Computed values

| Compound | Space group | Case | Functional | Remark | Result |
|---|---|---|---|---|---|
| chalcopyrite InCuS2 | - | (110) surface plane | DFT-r2SCAN | on (110), next to In and S | r2SCAN E_act for H2_ads dissociation 0.77 eV; energy barrier for dissociating gaseous H2 on the surface (r²SCAN) 0.7 eV; H2 dissociated-state energy with the fragments next to each other (r2SCAN meta-GGA) -0.20 eV; r2SCAN transition-state energy for H2 dissociation 0.70 eV |
| MgZn3Te4 | I-42m | (102) surface | DFT-r2SCAN | on (102), next to Te and Zn | r2SCAN E_act for H2_ads dissociation 1.41 eV; energy barrier for dissociating gaseous H2 on the surface (r²SCAN) 1.32 eV; H2 dissociated-state energy with the fragments next to each other (r2SCAN meta-GGA) 1.24 eV; r2SCAN transition-state energy for H2 dissociation 1.32 eV |
| cubic AlZnCuNi | F-43m | (110) surface plane | DFT-r2SCAN | on (110), next to Ni | r2SCAN E_act for H2_ads dissociation 0.12 eV |
| Ga38As33 | P31m | (10-10) surface | DFT-r2SCAN | on the Ga side of (10−10), next to As and Ga | r2SCAN E_act for H2_ads dissociation 0.58 eV; energy barrier for dissociating gaseous H2 on the surface (r²SCAN) 0.5 eV; H2 dissociated-state energy with the fragments next to each other (r2SCAN meta-GGA) 0.03 eV; r2SCAN transition-state energy for H2 dissociation 0.50 eV |